Calculations on cubic IrY2Zn (space group Fm-3m) with DFT-r2SCAN yield a C11 of 150 GPa, a C12 of 77.0 GPa and a C44 of 42.4 GPa.